TiGe2O6 [C2, #5]
functional: MACE-MPA-0 (machine-learned potential)
formation energy per atom: -2.3 eV/atom

(11-20)-oriented Al2CTe surface [R3m, #160], 7.2 Å film
functional: DFT-r2SCAN
ionisation energy: 4.8 eV

Zr2TiSe6 [C2/m]
functional: r²SCAN+D3(BJ)
a-axis length: 13.83 angstrom
unit cell dimension b: 3.712 angstrom
cell parameter along the c axis: 8.863 angstrom
crystal density: 5.345 g cm⁻³
mean nearest-neighbor separation: 2.616 angstrom
β (conventional cell): 105.9 °

Sn3GeO8 [Immm, #71], neutral Ge-on-Sn antisite defect (site 2 of 2), 24-atom cell, from the pure elements
functional: DFT-PBEsol
defect formation energy: 0.4 eV